r2SCAN+U+rVV10 predicts that Co3MnO8 (space group R-3m) (300 K) has a force from third-order IFCs as % of that from second-order IFCs at classical thermal displacements of 12, a four-phonon share of heat-carrying phonon scattering in per cent of 4 and a coherence contribution to lattice thermal conductivity in percent of 1.
r²SCAN predicts that Ba4Ti3O10 (space group Fmm2) (remark: signs depend on the cell's orientation) has an ionic contribution to the Pockels coefficient r33 of -19.7 pm/V, an ionic contribution to the Pockels coefficient r51 of -13.7 pm/V, an ionic contribution to the Pockels coefficient r13 of -9.74 pm/V, an ionic contribution to the Pockels coefficient r42 of -8.14 pm/V and an ionic contribution to the Pockels coefficient r23 of -7.28 pm/V.